Formula & Space group & System & Theory & Remark & Bulk modulus [GPa] \\
\hline
GaFe$_2$Ti & P4/mmm & - & DFT (r2SCAN) & doubtful: it relaxed to a cell whose proportions differ from the given one's by over 8% & 127 \\
ordered In$_{0.5}$Ga$_{0.5}$P & P3m1 & superlattice period 1 + 1 & DFT (r2SCAN) & - & 75 \\